Calculated properties

DFT (r2SCAN) gives LaCaSi4 (I-4m2, tetragonal) (fixed SrCaSi4 cell) a phonon-limited in-plane resistivity ρ_ab at 300 K of 27.24 uOhm cm, a c-axis ρ_e-ph at 300 K of 70.94 uOhm cm, an electron-phonon interaction constant lambda of 0.579 and an electron mean free path (EMFP) at 300 K of 6.142 nm.
DFT (PBEsol) predicts that HfCuSn (P-6m2, hexagonal) (remark: doubtful) has a phonon-limited in-plane resistivity ρ_ab at 300 K of 73.28 uOhm cm, a c-axis ρ_e-ph at 300 K of 61.90 uOhm cm, an electron-phonon interaction constant lambda of 0.271 and an electron mean free path (EMFP) at 300 K of 5.672 nm.
DFT (r2SCAN) gives RuRh2 (I4/mmm, tetragonal) a phonon-limited in-plane resistivity ρ_ab at 300 K of 6.442 uOhm cm, a c-axis ρ_e-ph at 300 K of 9.341 uOhm cm, an electron-phonon interaction constant lambda of 0.435 and an electron mean free path (EMFP) at 300 K of 7.555 nm.
DFT (PBEsol) predicts that MgScRh (I4mm, tetragonal) (remark: doubtful) has a phonon-limited in-plane resistivity ρ_ab at 300 K of 28.51 uOhm cm, a c-axis ρ_e-ph at 300 K of 19.70 uOhm cm, an electron-phonon interaction constant lambda of 0.097 and an electron mean free path (EMFP) at 300 K of 19.13 nm.
DFT (r2SCAN) gives IrRh (I41/amd) a phonon-limited in-plane resistivity ρ_ab at 300 K of 6.166 uOhm cm, a c-axis ρ_e-ph at 300 K of 7.520 uOhm cm, an electron-phonon interaction constant lambda of 0.415 and an electron mean free path (EMFP) at 300 K of 7.135 nm.
DFT (r2SCAN) predicts that ScAg5Si (P4/mmm, tetragonal) (fixed ScPt5Si cell) has a phonon-limited in-plane resistivity ρ_ab at 300 K of 11.01 uOhm cm, a c-axis ρ_e-ph at 300 K of 14.74 uOhm cm, an electron-phonon interaction constant lambda of 0.372 and an electron mean free path (EMFP) at 300 K of 7.931 nm.
DFT (r2SCAN) gives Ru4RhAl5 (P4/m, tetragonal) a phonon-limited in-plane resistivity ρ_ab at 300 K of 10.70 uOhm cm, a c-axis ρ_e-ph at 300 K of 7.575 uOhm cm, an electron-phonon interaction constant lambda of 0.316 and an electron mean free path (EMFP) at 300 K of 9.739 nm.
DFT (r2SCAN) gives Rh3Zn (P4/mmm) a phonon-limited in-plane resistivity ρ_ab at 300 K of 10.22 uOhm cm, a c-axis ρ_e-ph at 300 K of 16.30 uOhm cm, an electron-phonon interaction constant lambda of 0.326 and an electron mean free path (EMFP) at 300 K of 6.965 nm.
DFT (r2SCAN) predicts that HfZrSi2As2 (P4mm, tetragonal) has a phonon-limited in-plane resistivity ρ_ab at 300 K of 13.97 uOhm cm, a c-axis ρ_e-ph at 300 K of 76.58 uOhm cm, an electron-phonon interaction constant lambda of 0.446 and an electron mean free path (EMFP) at 300 K of 8.935 nm.
DFT (r2SCAN) predicts that PtAu2Cu4 (I4/mmm) has a phonon-limited in-plane resistivity ρ_ab at 300 K of 6.377 uOhm cm, a c-axis ρ_e-ph at 300 K of 5.462 uOhm cm, an electron-phonon interaction constant lambda of 0.179 and an electron mean free path (EMFP) at 300 K of 22.07 nm.
DFT (r2SCAN) gives Y3ZnNiCuAl3 (P-6, hexagonal) a phonon-limited in-plane resistivity ρ_ab at 300 K of 44.75 uOhm cm, a c-axis ρ_e-ph at 300 K of 34.61 uOhm cm, an electron-phonon interaction constant lambda of 0.425 and an electron mean free path (EMFP) at 300 K of 4.391 nm.
DFT (PBEsol) predicts that Zr2CO (R3m, rhombohedral) (fixed Ti2CO cell) has a phonon-limited in-plane resistivity ρ_ab at 300 K of 8.971 uOhm cm, a c-axis ρ_e-ph at 300 K of 18.92 uOhm cm, an electron-phonon interaction constant lambda of 0.187 and an electron mean free path (EMFP) at 300 K of 21.80 nm.
DFT (PBEsol) gives BaSi2 (P63mc) (remark: doubtful) a phonon-limited in-plane resistivity ρ_ab at 300 K of 59.28 uOhm cm, a c-axis ρ_e-ph at 300 K of 62.91 uOhm cm, an electron-phonon interaction constant lambda of 0.185 and an electron mean free path (EMFP) at 300 K of 10.66 nm.
DFT (PBEsol) gives PtPd (I4_1/amd, tetragonal) a phonon-limited in-plane resistivity ρ_ab at 300 K of 11.35 uOhm cm, a c-axis ρ_e-ph at 300 K of 16.17 uOhm cm, an electron-phonon interaction constant lambda of 0.435 and an electron mean free path (EMFP) at 300 K of 5.109 nm.
DFT (r2SCAN) predicts that Lu2NS (P6_3/mmc, hexagonal) has a phonon-limited in-plane resistivity ρ_ab at 300 K of 23.93 uOhm cm, a c-axis ρ_e-ph at 300 K of 127.3 uOhm cm, an electron-phonon interaction constant lambda of 0.547 and an electron mean free path (EMFP) at 300 K of 5.305 nm.
DFT (r2SCAN) predicts that V2PdAgS4 (P-3m1) (remark: doubtful) has a phonon-limited in-plane resistivity ρ_ab at 300 K of 80.25 uOhm cm, a c-axis ρ_e-ph at 300 K of 285.3 uOhm cm, an electron-phonon interaction constant lambda of 0.329 and an electron mean free path (EMFP) at 300 K of 3.755 nm.